{"compound": "the reaction HCOOH* → CHOH* + O* on Ru(10-15) precovered with 1.2 dmbd per nm²", "system": "1.69 nm² cell, dmbd: 2,3-dimethylbutadiene", "method": "optB88-vdW//rev-vdW-DF2", "remark": "the same calculation in rev-vdW-DF2 missed its lab check on clean surfaces' barriers; any barrier to entering the layer is left out", "transition-state energy referenced to the vapour-phase reactant [eV]": -0.61}
{"compound": "dissociation of adsorbed N2H4 into adsorbed NH2NH and H on F-precovered Mo(321) (10.8 F atoms per nm²)", "system": "periodic surface cell of 1.11 square nanometres", "method": "optB88-vdW//rev-vdW-DF2", "remark": "the same calculation in rev-vdW-DF2 missed its lab check on clean surfaces' barriers; any barrier to entering the layer is left out", "transition-state energy referenced to the vapour-phase reactant [eV]": -0.49}